Within HSE06@PBE, AlAsInP in R3m (+2% biaxial strain in the (10-10) plane) is found to have a calculated minimum direct energy gap of 1.138 eV. VSi3 in Pm-3n was studied in DFT (PBEsol), where its theoretical density equals 4.245 g cm⁻³, its mean nearest-neighbour distance equals 2.434 Å, its lattice parameter along the a axis equals 4.729 Å and its ⟨dNN⟩ (Si site, 14-fold coordination) equals 2.748 Å.